| Crystal | System | Theory | Remark | Result |
|---|---|---|---|---|
| Si(110) with a monolayer of H (one on each outermost Si atom) | etch step (*Si)(*SiH)2SiF + H2O(g) → (*Si)(*SiH)SiF(OH) + *SiH2 (H2O breaking the Si-Si chain bond), 1.25 nm² cell | transition-state theory on HSE06-D3(BJ)//r2SCAN+rVV10 | r2SCAN+rVV10 missed its lab check on barriers | log₁₀ of the barrier-crossing rate (s⁻¹ per free site) from the gas phase at 25 °C and 1 Torr -26.0; log₁₀ of the barrier-crossing rate (s⁻¹ per free site) from the gas phase at 250 °C and 1 Torr -13.8; log₁₀ of the barrier-crossing rate (s⁻¹ per free site) from the gas phase at 600 °C and 1 Torr -7.2; log10 of the rate constant in s⁻¹ for reaction from the adsorbed state at 25 °C -20.0; log10 of the rate constant in s⁻¹ for reaction from the adsorbed state at 250 °C -6.9 |
| amorphous SiO2 surface bearing 4.1 OH per square nanometer | etch step (*O)2Si(OH)2 + H2O(g) → (*O)Si(OH)3 + *OH (H2O breaking the Si-O back bond, with a neighbouring group of the surface as the proton's relay; once the site has reacted with 1 H2O), at the Si that starts bonded to O at 1.61, O at 1.63, O at 1.63 and O at 1.63 Å, whose 1.63 Å bond breaks, 1.45 nm² cell | transition-state theory on rev-vdW-DF2//r2SCAN+rVV10 | r2SCAN+rVV10 missed its lab check on barriers; one patch of a glass that a learned potential made; one site of one small amorphous model; the surface is metastable, as it has a lower form | log₁₀ of the barrier-crossing rate (s⁻¹ per free site) from the gas phase at 250 °C and 1 Torr -8.8; log₁₀ of the barrier-crossing rate (s⁻¹ per free site) from the gas phase at 600 °C and 1 Torr -4.8; log10 of the rate constant in s⁻¹ for reaction from the adsorbed state at 25 °C -16.6; log10 of the rate constant in s⁻¹ for reaction from the adsorbed state at 250 °C -4.6; log10 of the rate constant in s⁻¹ for reaction from the adsorbed state at 600 °C 1.7 |
| H-terminated Si(001)-(2×1) except at the reaction site | reaction Si3H8(g) → SiH(SiH3)2* + H* (dissociative adsorption; SiH(SiH3)2 goes to the Ge atom and H to the Si atom) at the two atoms of one dimer (bare Si and bare Ge), 2.36 nm² cell | transition-state theory on r2SCAN+rVV10 | this method missed its lab check on barriers | log10 r (r in s⁻¹ per free site), from the gas phase at 1 Torr and 400 °C 2.6; log10 r (r in s⁻¹ per free site), from the gas phase at 1 Torr and 600 °C 2.2; log10 r (r in s⁻¹ per free site), from the gas phase at 1 Torr and 800 °C 2.0; log10 r (r in s⁻¹ per free site), from the gas phase at 1 Torr and 1000 °C 1.9; log10 of the rate constant in s⁻¹ from the adsorbed state at 400 °C 10.4; log10 of the rate constant in s⁻¹ from the adsorbed state at 600 °C 10.8 |